First-principles data

* cubic rhodium (Rh) (Fm-3m), atomic chlorine adsorbed on the (111) surface, surface: vicinal (332) (unreconstructed), step: B (close-packed, triangular microfacet), terrace width: 12.3 Å, coverage: 1 Cl/8.0 Å of step, site: mid-terrace hcp hollow, coordination: 3 Rh_terrace: PBEsol (remark: not checked against measurements) relative energy ΔE with respect to the most favorable terrace site 0.11 eV